Computed values

Crystal & Symmetry & System & Method & Result \\
\hline
CsClF₆ & R-3 & - & DFT (r2SCAN) & lowest optical-branch frequency at the BZ center (negative for an imaginary mode) 65.94 cm-1 \\
CaMn₂O₈ & P-3m1 & - & ωB97X & computed direct gap E_g,dir 7.903 eV \\
Ta₂Rh & I4/mcm & constrained to the Ta₂Co lattice & DFT-PBEsol & ρ_ph(300 K) in the ab plane 36.54 μΩ-cm; phonon-limited electrical resistivity ρ_c at 300 K 34.06 μΩ-cm; total EPC strength λ 0.432; electron mean free path at 300 K 4.662 nm \\
Ti3Pt2PdZn2Al & Amm2 & - & hybrid DFT (HSE06) & density of states N(E) averaged over approximately E_F ± 0.2 eV 0.443 states/eV per atom \\